Computed values

| Crystal | Symmetry | Functional | Shear modulus [GPa] | Young's modulus [GPa] |
|---|---|---|---|---|
| nickel platinum copper antimonide (Ni4Pt4Cu6Sb5) | I-4 | r2SCAN meta-GGA | 33 | 90 |
| intermetallic Ti6InGa | Cmmm | r2SCAN meta-GGA | 64 | 161 |
| silver beryllium aluminum telluride (AgBe2AlTe4) | I-42m | r2SCAN+rVV10 | 27 | 69 |
| beryllium titanium nitride (Be4TiN4) | C2/c | r2SCAN meta-GGA | 146 | 358 |
| Sc2AsP | R-3m | r2SCAN meta-GGA | 65 | 159 |
| titanium indium gallium boride (Ti7In2Ga2B8) | Pmn21 | r2SCAN meta-GGA | 111 | 272 |
| Ni6TeO8 | Fm-3m | r2SCAN+U | 80 | 205 |
| potassium cuprate(III) (KCuO2) | Cmcm | r2SCAN+U | 19 | 49 |
| scheelite-type scandium(III) phosphate | - | r2SCAN meta-GGA | 84 | 219 |
| La2MnTaO6 | P21/c | r2SCAN meta-GGA | 58 | 156 |
| Sr26SiO27 | R3m | r2SCAN meta-GGA | 48 | 122 |
| LiSiB6 | Cmce | r2SCAN meta-GGA | 151 | 349 |
| silicon ditelluride (SiTe2) | R3 | r2SCAN+rVV10 | 9 | 23 |
| NaSr4Ni4PtCu2 | P-3m1 | r2SCAN+rVV10 | 16 | 43 |
| monoclinic Li2ZrO3 | C2/c | r2SCAN meta-GGA | 59 | 150 |
| gold bismuth antimonide (Au5Bi2Sb4) | C2/c | r2SCAN+D4 | 15 | 42 |
| bismutocolumbite (bismuth orthoniobate) | - | r2SCAN meta-GGA | 35 | 92 |
| BaSrTaNbO7 | Cm | r2SCAN meta-GGA | 68 | 173 |
| Zr11O6 | P31m | r2SCAN meta-GGA | 85 | 216 |
| LaIr2O6 | P-31m | r2SCAN meta-GGA | 43 | 119 |
| Tl8Al4Si2Te3Se11 | P1 | r2SCAN+rVV10 | 8 | 21 |
| thallium barium indium oxide (TlBa2InO5) | Ima2 | r2SCAN meta-GGA | 40 | 106 |
| sodium manganese iron oxide (NaMn2FeO6) | C2/m | r2SCAN+U | 41 | 102 |
| intermetallic VW4Bi | P4/nmm | r2SCAN meta-GGA | 51 | 132 |
| cadmium aluminum sulfide (Cd2Al4S7) | Cmm2 | r2SCAN+rVV10 | 25 | 63 |
| BaZn(BO3)F | P-6 | r2SCAN meta-GGA | 32 | 86 |
| intermetallic PdGaSn | F-43m | DFT (PBEsol) | 25 | 68 |
| Cs3Ir6Ge5Si | Imm2 | r2SCAN meta-GGA | 28 | 70 |
| MgCo8Al7 | Pm-3m | r2SCAN meta-GGA | 139 | 334 |
| HfVO5 | P2/c | r2SCAN+U | 28 | 69 |
| Ti4GaC3Sb | R3m | r2SCAN meta-GGA | 107 | 263 |
| Ba3SrGa2Sb2O12 | P63mc | r2SCAN meta-GGA | 84 | 212 |